First-principles data

## NaLi4CuN2 in Immm
DFT-r2SCAN results
computed band-gap energy: 0.74 eV

## AlCuSi₂As₄ in #121
DFT-HSE06 results
computed band-gap energy: 0.70 eV

## KNH₂ in #11
DFT-HSE06 results
computed band-gap energy: 3.70 eV

## Ga₃AsTe₂Br₂ in #156
DFT-HSE06 results
computed band-gap energy: 1.65 eV

## HAsO₂ in #29
r2SCAN+D4 results
computed band-gap energy: 4.11 eV

## anatase TiO₂
DFT-HSE06 results
computed band-gap energy: 3.71 eV
experiment: band gap 3.2 eV (anatase, bulk value)

## AlInZnS₄ in #82
an optimally tuned hybrid with spin-orbit coupling results
computed band-gap energy: 3.96 eV

## BaSb2O4 in C2/m
DFT-HSE06 results
computed band-gap energy: 4.16 eV

## In3Te4I in Cm
DFT-HSE06 results
computed band-gap energy: 1.17 eV

## Zn₂PbS₃ in #31
DFT-HSE06 results
computed band-gap energy: 2.43 eV

## Li2TeCl6 in P42/mnm
DFT-HSE06 results
computed band-gap energy: 3.39 eV

## RbInTe2 in I4/mcm
DFT-HSE06 results
computed band-gap energy: 1.84 eV

## NbBiRa₂O₆ in #148
DFT-HSE06 results
computed band-gap energy: 3.36 eV

## PtTmOS₂Cl in #164
DFT-HSE06 results
remark: 4f levels left out
computed band-gap energy: 1.31 eV

## In₂ZnPd₃ in #164
DFT-PBEsol results
computed band-gap energy: 0.00 eV

## Ag₂BaSe₂ in #164
DFT-HSE06 results
computed band-gap energy: 1.61 eV

## Li5Cu5Zn6Ga4 in I-4
DFT-r2SCAN results
computed band-gap energy: 0.00 eV

## TaRh₂RbO₆ in #148
DFT-HSE06 results
computed band-gap energy: 3.58 eV

## Pb₃CaS₄ in #166
DFT-r2SCAN results
computed band-gap energy: 1.21 eV

## CrSb₂S₄I in #12
DFT-HSE06 results
computed band-gap energy: 1.50 eV

## Pb₂NaSbTe₄ in #10
DFT-HSE06 results
computed band-gap energy: 0.28 eV

## Na₂S in #160
DFT-HSE06 results
computed band-gap energy: 3.31 eV

## AuTlCl₄ in #12
r2SCAN+rVV10 results
computed band-gap energy: 0.90 eV

## ThLaN₂Br in #12
DFT-HSE06 results
computed band-gap energy: 2.51 eV

## SnICl in #14
HSE06+D3 results
computed band-gap energy: 3.39 eV

## TlAgZnTe2 in I-4m2
DFT-HSE06 results
computed band-gap energy: 0.65 eV

## CaPt2Zn3 in P6/mmm
DFT-r2SCAN results
computed band-gap energy: 0.00 eV

## ZnCdOF₂ in #160
DFT-HSE06 results
computed band-gap energy: 1.27 eV

## NbW2HSe6 in Cm
evGW0 results
computed band-gap energy: 1.11 eV

## LuBaLiS₃ in #12
DFT-r2SCAN results
computed band-gap energy: 2.10 eV

## PbNaCsF₆ in #216
DD-r2SCANH with spin-orbit coupling results
computed band-gap energy: 9.16 eV

## RhSCl in #59
DFT-HSE06 results
computed band-gap energy: 0.90 eV